DFT results

orthorhombic YScAlN3 [Pmmm]
functional: WC
remark: doubtful: it includes the strain energy of another functional's geometry
formation energy referenced to the Pmmm phases of YSc2N3 and YAl2N3: 17.17 meV per atom